hydroxyl-covered monoclinic ZrO₂(1̄11) with a bridging OH density of 4.5 × 10¹⁴ cm⁻², surface Zr atom (bonded to 6 O, and to O of the adsorbate; 1.6 Å below the adsorbate-free surface's top heavy atom) beside intact adsorbed MeCHO, adsorbate coverage of 0.75 per nm² | HSE06 ΔSCF on r²SCAN+rVV10 geometries (remark: its lab check passed, but had no case like this; its calibration, in a metal, may not carry over; a bond of the surface opens; less sure for a transition metal in a compound) | Zr 3d5/2 core ionization energy (relative to the vacuum level of the surface with no adsorbate, calibrated using one experimental peak): 186.08 eV
OH-terminated α-cristobalite SiO₂(101), 4.9 single SiOH/nm², reaction O-Sb(OEt)2* + Sb(SiMe3)3 → O-Sb(OEt)(Sb(SiMe3)2)* + SiMe3(OEt) (ligand swap with a co-reactant; following O-H* + Sb(OEt)3 → O-Sb(OEt)2* + EtOH; the grafted Sb is bonded to one O of the surface), slab model with a 1.63 nm² lateral cell | HSE06-D3(BJ)//r²SCAN+rVV10 (remark: not checked against measurements; includes a rearrangement after desorption) | desorption energy of the gaseous product: -0.22 eV
(001)-oriented polar orthorhombic HfO₂ (space group Pca2_1) between short-circuited (110)-oriented tungsten electrodes, 8 cation planes thick, bcc W strained to fit the film, abrupt single-domain model, polarization counted from cubic fluorite, with 1/2 O removed and 1/2 N added for each outermost cation at its top interface, polarized away from the top interface, at the interface that the polarization points toward | r²SCAN+rVV10 (remark: not checked against measurements) | interlayer spacing between the last cation layer of the film and the first electrode layer: 2.55 Å | Δz_buckling (first electrode layer): 0.35 Å | area-normalized Bader charge of the adjacent half-electrode: -0.17 e/nm² | mean QTAIM charge of the outermost O atoms in the film: -1.26 e | maximum height of the film's O atoms above its outermost cation plane: 0.87 Å
nonpolar orthorhombic Pbcn Hf₀.₅Zr₀.₅O₂ co-doped with 6.25% La on the cation sublattice and 3.12% H on the anion sublattice, fully relaxed Hf₁₅Zr₁₅La₂O₆₂H₂ supercell, one special quasi-random structure | r2SCAN meta-GGA (remark: not checked against measurements) | shortest pseudocubic lattice parameter: 5.002 Å | intermediate pseudo-cubic cell parameter: 5.238 Å | longest pseudocubic lattice parameter: 5.719 Å
Ir(EtCp)(CO)2 adsorbed on Ir(111) precovered with 1.9 (EtCp) per nm², slab area 1.61 × 10⁻¹⁴ cm² per cell | optB88-vdW//rev-vdW-DF2 (remark: the same calculation in rev-vdW-DF2 missed its lab check on clean surfaces; an adsorbate's ring lies on the surface, and has nearly left its metal) | binding energy to the surface (negative if bound): -2.99 eV | E_ads − E_ads(clean surface), positive if weaker: 0.59 eV
pristine Mo(110) slab, band of the umbrella of CH3 bonded to O (one mode per cell) at the reacting site before the step OMe* + H* → MeOH (earlier: MeOH dissociates at a bond to H), computational cell 1.1 nm² in area | rev-vdW-DF2 (remark: not checked against measurements) | IR band intensity per simulation cell (electric field along the surface normal): 3.0 km/mol
Al vacancy near the Si₃N₄/polar-Al₀.₂₅Ga₀.₇₅N interfaces, site 5.8 Å inside Al₀.₂₅Ga₀.₇₅N from interface 1, where the metal face (0001) of Al₀.₂₅Ga₀.₇₅N meets Si₃N₄, with 4 N nearest neighbours | HSE06 hybrid DFT (remark: one site in one model; this method missed its lab check) | vertical trap level above E_V of Al₀.₂₅Ga₀.₇₅N, charge state -1 → -2: 2.38 eV | reorganization energy in the final charge state, q = -1 → -2: 0.73 eV | vertical trap level above E_V of Al₀.₂₅Ga₀.₇₅N, charge state -2 → -1: 1.07 eV | reorganization energy in the final charge state, q = -2 → -1: 0.58 eV | 1D configuration coordinate offset ΔQ, charge states -1/-2: 2.7 amu^½ Å
aqueous cleavage of the Si-O bond of SiH(SiH3)2-OH (a cluster model of silicon) by F⁻, 3 additional explicit water molecules, 1 M etchant, associative mechanism | PBE0-D3(BJ)/SMD//B3LYP-D4 (remark: this method missed its lab check; in ωB97M-V/SMD it lies below a neighboring minimum, so is no barrier from that side) | ΔG(separated reactants → TS2) for Si–O bond cleavage with 2 transfers of H at 25 °C: 81.8 kJ mol⁻¹
AlN (aluminum nitride), Be–C defect pair (Be_Al–C_N), charge +1, spin 1/2, about Cs symmetry, nucleus: Al with 4 N at 1.87 to 2.02 Å, 3.0 Å from the atom with the most spin, mean of 2 alike | HSE06 hybrid DFT (remark: this charge is never the stable one; the isotropic part lacks core polarization) | ²⁷Al Fermi contact coupling A_iso: 31.3 MHz | ²⁷Al dipolar hyperfine coupling b (A_∥ = a_iso + 2b): 3.79 MHz
O on N's site with added H near the interface of Al2O3 on Al0.25Ga0.75N(0001), in the Al₀.₂₅Ga₀.₇₅N, 3.6 Å away from interface 1 with Al₂O₃, gallium face (0001) | HSE06 hybrid DFT (remark: one site in one model; shallow levels aren't counted) | stable charge state q at E_F = E_V (Al₀.₂₅Ga₀.₇₅N): 2 e | q (E_F at Al₀.₂₅Ga₀.₇₅N CBM): 0.00 e
N adatom on OH/H-terminated GaAs(110) (one OH per top Ga, one H per top As), 0.74 adsorbates per nm² | r²SCAN+rVV10 (remark: the surface is metastable, as it has a lower form; at best metastable, as a reacted form is lower in r2SCAN+rVV10; a bond of the surface opens) | surface distortion energy: 2.43 eV | interaction energy (E_int) of the distorted fragments, adsorbate and surface: -5.58 eV | non-local dispersion part of the adsorption energy: -0.11 eV | ΔE_ZPE on adsorption: 0.10 eV | maximum adsorbate vibrational wavenumber (harmonic approximation): 752 cm^-1
aniline adsorbed on Ge(111), with one Cl on each top Ge atom, associative (non-dissociative) adsorption at 0.80 nm⁻² | RPBE-D3//r²SCAN+rVV10 (remark: not checked against measurements) | ΔE_ads (negative means binding): -0.39 eV
GaN (gallium nitride), Cd–Mg defect pair (Cd_Ga–Mg_Ga), charge state -1, total spin 1/2, point group approx. Cs | HSE06 hybrid DFT | total spin population on the Cd atoms: 0.05 electrons | total spin population on the Ga atoms: -0.02 electrons | total spin population on the Mg atoms: 0.00 electrons | total spin population on the N atoms: 0.97 electrons
S-modified Cu(111) (18.2 S nm⁻² added to the bare surface), recoil ejection of S from the surface, single trajectory, topmost S bonded to 3 Cu atoms of the slab and given 5.235 eV of kinetic energy along the outward normal, 0.66 nm² supercell, T = 0 K | r²SCAN molecular dynamics | instantaneous restoring force experienced by S at time 9.6 fs: 3.19 eV/Å | instantaneous restoring force experienced by S at time 21.47 fs: 2.77 eV/Å | instantaneous restoring force experienced by S at time 37.21 fs: 1.69 eV/Å | instantaneous restoring force experienced by S at time 54.62 fs: 1.06 eV/Å | instantaneous restoring force experienced by S at time 84.21 fs: 0.53 eV/Å | instantaneous restoring force experienced by S at time 122.43 fs: 0.26 eV/Å
hydroxylated α-Al₂O₃(0001) with 15.3 bridging OH/nm², reaction O-H* + Cu(acac)2 → O-Cu(acac)* + Hacac (first ligand exchange), slab model with a 1.37 nm² lateral cell | RPBE//r²SCAN+rVV10 (remark: not checked against measurements) | adsorption energy before reaction, E(adsorbed) − E(separated): 0.49 eV | reaction energy from separated reactants to separated products: 1.16 eV | reaction energy ΔE, separated reactants → separated products, at the most favorable site found: 0.95 eV | energy change from separated reactants to products still adsorbed on the surface: 1.70 eV | desorption energy of the gaseous product: -0.54 eV
N₂O* → NO* + N* step on the (0001) facet of Ru precovered with 1.3 hfac per nm², 1.59 nm² cell, hfac: hexafluoroacetylacetonate | rev-vdW-DF2 (remark: this method missed its lab check on clean surfaces' barriers) | intrinsic activation energy of the surface step, from the adsorbed reactant: 0.07 eV | reverse reaction barrier with respect to separately adsorbed products: 2.39 eV | energy of the activated complex relative to the reactant in the gas phase: -1.12 eV